First-principles data

## ScV₂Ga₄ (I4/mmm), neutral Ga on the vanadium site (Ga_V), 28 atoms/cell
DFT (PBEsol) results
density of states N(E) averaged over approximately EF ± 0.4 eV: 0.569 states/eV per atom
DOS spin polarization near EF: -3.70 %
net spin magnetic moment per cell: 0.917 μB
highest spin magnetic moment among all atomic sites: 0.410 μB

## Mg2AuAg (Fm-3m), (110) surface, 9.2 Å film
HSEsol results
density of states N(E) averaged over approximately EF ± 0.2 eV: 0.308 states/eV per atom

## Ta₂WCN₂ (P1), S replacing N (S_N) (site 2 of 2), on 1 of 12 sublattice sites
DFT-LDA results
remark: doubtful: it includes the strain energy of another functional's geometry
energy of substitution: 3.93 eV

## IrCu₂Al₄ (Cmmm)
r2SCAN+SOC results
remark: doubtful: it includes the strain energy of another functional's geometry
formation energy per atom: -0.52 eV per atom

## CdZn5S5Se (Cm), neutral Zn vacancy (site 4 of 5), 36-atom cell
r2SCAN meta-GGA results
average nearest-neighbor outward relaxation at the defect site: 0.020 Å
maximum displacement of a host atom from its unrelaxed position: 0.096 Å

## Ga4NPAs2 (P-4m2), neutral As-on-P antisite, 32-atom cell, from the pure elements
r2SCAN meta-GGA results
defect formation enthalpy ΔHf: 0.25 eV

## Al8N2P4SbAs (Fmm2)
PET-OMAD-S (machine-learned potential) results
formation energy per atom: -0.49 eV per atom

## SrPdAl₃ (100) (I4mm), 8.7 Å thick film
optB88-vdW results
remark: doubtful: it includes the strain energy of another functional's geometry
specific surface energy: 1.08 J m⁻²

## Mg₂Sc₃Ni₃ (P6₃/mcm), Mn replacing Ni (Mn_Ni), on 1 of 12 sublattice sites
r2SCAN meta-GGA results
density of states N(E) averaged over approximately EF ± 0.4 eV: 0.778 states/eV per atom
DOS spin polarization near EF: -3.58 %
net spin magnetic moment per cell: 3.01 μB
highest spin magnetic moment among all atomic sites: 3.851 μB

## SrSiAs₂O₈ (C2/m)
r2SCAN meta-GGA results
shortest interatomic distance: 1.654 Å

## MgTiPdIn (P4mm)
HSE06 hybrid DFT results
compression modulus: 82 GPa

## Cs₂Li₂TiO₄ (P1̄)
HSE06 hybrid DFT results
calculated width of the largest electronic gap close to EF: 5.586 eV
calculated occupied-unoccupied gap: 5.586 eV

## ordered InTe₀.₁₂₅S₀.₂₅Se₀.₆₂₅ (P3m1), Cl replacing S (Cl_S) (site 1 of 2), on 1 of 6 sublattice sites
HSE06+D3(BJ) results
calculated width of the largest electronic gap close to EF: 0.542 eV
calculated occupied-unoccupied gap: 0.000 eV

## MoCoNi₂Si₅ (100) (I4̄m2), 5.6 Å thick film
r2SCAN meta-GGA results
E_vac − EF: 4.69 eV

## Lu₂Pt (010) (Pnma), 4.6 Å thick film
HSE06 hybrid DFT results
E_vac − EF: 2.85 eV

## titanium disulfide (TiS₂) (I4₁/amd), Sn replacing Ti (Sn_Ti), on 1 of 8 sublattice sites
optB88-vdW results
remark: doubtful: it includes the strain energy of another functional's geometry
energy of substitution: 3.55 eV

## Sr₂RuCo₃Ge₄ (C222), Al replacing Ge (Al_Ge) (next to 4 Co), on 1 of 12 sublattice sites
PET-MAD-S 1.6 (machine-learned potential) results
energy of substitution: 0.55 eV

## HfTi₂O₆ (P1), neutral O-site vacancy (V_O) (site 1 of 6), 36 atoms/cell
HSE06 hybrid DFT results
calculated width of the largest electronic gap close to EF: 2.695 eV
highest spin magnetic moment among all atomic sites: 0.684 μB

## CsIrS₂ (P6₃/mmc), neutral S-site vacancy (V_S), 32-atom host supercell, chemical potentials taken from the elemental phases
r2SCAN meta-GGA results
defect formation enthalpy ΔHf: 3.28 eV

## YPd₂Sn (P6₃/mmc)
DFT (PBEsol) results
lowest q = 0 optical phonon frequency ν_opt (minus sign if imaginary): 65.71 cm^-1

## Ru₂Co₂NiSi₁₀ (C2/m)
PET-OMat-S (machine-learned potential) results
lowest q = 0 optical phonon frequency ν_opt (minus sign if imaginary): 105.0 cm^-1

## ordered GaSe₀.₂₅S₀.₇₅ (C2/m), sheet, 1-layer-thick film
PBEsol+D3(BJ) results
ionization energy: 6.05 eV

## CeOsSi₃ (I4mm)
r2SCAN meta-GGA results
mean atomic volume: 17.6 Å3/atom

## ordered Mg₀.₂Cd₀.₈S₀.₆Te₀.₂Se₀.₂ (Pm)
PET-OMAD-S (machine-learned potential) results
arithmetic mean of the Voigt and Reuss shear moduli: 14.90 GPa
VRH Young's modulus: 40.77 GPa
highest Γ-point phonon frequency of the simulation cell: 304.1 cm^-1
energy of mixing ΔE_mix (reference states: MgCd₄S₃Se₂ and MgCd₄S₃Te₂, both in space group R3m): 0.324 meV atom⁻¹
VRH Poisson's ratio: 0.368
vL (polycrystal): 3.853 km s⁻¹

## Te₄O₉ (R3̄), Al replacing Te (Al_Te) (6-fold site), on 1 of 8 sublattice sites
r2SCAN+rVV10 results
lattice constant a: 9.363 Å
unit-cell parameter c: 14.45 Å
average distance from the impurity site to the 6 nearest atoms: 1.917 Å
volumetric strain based on volume per atom: -1.388 %

## TiAl₅ (100) (Cmmm), 7.9 Å thick film
DFT (PBEsol) results
specific surface energy: 1.45 J m⁻²

## FrLuSe₂ (R3̄m)
DFT (PBEsol) results
electron band mass: 0.40 m₀

## Mg₃Y₃PdCuAl (P3), neutral Al on the Y site (Al_Y), 27-atom host supercell, chemical potentials taken from the elemental phases
r2SCAN meta-GGA results
defect formation enthalpy ΔHf: 1.12 eV

## CaMgPd₂Si₂ (P3̄m1), Au replacing Pd (Au_Pd), on 1 of 18 sublattice sites
r2SCAN meta-GGA results
energy of substitution: 0.49 eV

## Ru₆NiAl₇ (R3̄), Sn replacing Al (Sn_Al) (next to 2 Ni and 6 Ru), on 1 of 14 sublattice sites
r2SCAN meta-GGA results
density of states N(E) averaged over approximately EF ± 0.4 eV: 0.612 states/eV per atom

## EuPtSi (P2₁3), neutral Eu on the Pt site (Eu_Pt), 24-atom host supercell, chemical potentials taken from the elemental phases
DFT (PBEsol) results
defect formation enthalpy ΔHf: 3.69 eV

## Nb₂Cu (I4/mcm)
CHGNet 0.3.0 (machine-learned potential) results
mean atomic volume: 16.2 Å3/atom